DFT results

formula & case & method & remark & result \\
\hline
AlN(101̄0), otherwise clean & reaction C2H5* + H* → C2H6(g) (recombinative desorption) at two top atoms that face each other across a trough (Al-C2H5 and N-H), 1.23 nm² cell & rev-vdW-DF2//r²SCAN+rVV10 & not checked against measurements; the initial surface has a lower form & E(separated products) − E(initial state) 1.01 eV \\
Al(CH₃)Cl₂* → AlCl₂* + CH₃* on the Al/Cu-terminated η2-CuAl(001) surface, indexed with b < c < a & - & r²SCAN+rVV10//rev-vdW-DF2 & this method puts whole depositions too far uphill & energy change of the surface reaction, each species adsorbed on its own 0.41 eV \\